{"compound": "AsNaPt", "space_group": "P21/c", "system": "NM calculation", "method": "r2SCAN", "enthalpy of formation [eV per atom]": -0.59}
{"compound": "F3La", "space_group": "Pm-3m", "experimental value": "F3La (P-3c1): density = 5.962 g/cm³ (single crystal, 208 K), cohesive energy = 6.13 eV per atom (heats of formation)", "method": "PBE", "mass density [g/cm^3]": 3.15, "cohesion energy [eV per atom]": 6.00}